First-principles data

WC gives monoclinic Pd₄SiGe₃ (Pm, no. 6) a formation energy per atom of -0.50 eV per atom. r²SCAN predicts that orthorhombic W₃MoGeSi₇ (Pmm2, no. 25) has a density of states within about 0.4 eV of the Fermi energy of 0.112 states/eV per atom.